Simulation summary

When CaCl2 (Cmmm) is calculated with HSE06, the net magnetic moment is 0.0 μB per atom. We ran r2SCAN, for the best-conducting or the mean polarisation on SrPd3Ga2 (No. 191) (remark: above a zero of ε1 at 4.64 eV that is too damped to count) and found that its energy of the lowest plasmon for the best-conducting or the mean polarisation is 12.55 eV.